First-principles data

CrNiTe2 (Imm2)
functional: SevenNet-l3i5 (machine-learned potential)
lowest optical-branch frequency at the BZ center (negative for an imaginary mode): 54.96 cm^-1

Bi4PO4Cl (C2/m)
functional: DFT-PBE
lowest optical-branch frequency at the BZ center (negative for an imaginary mode): -30.17 cm^-1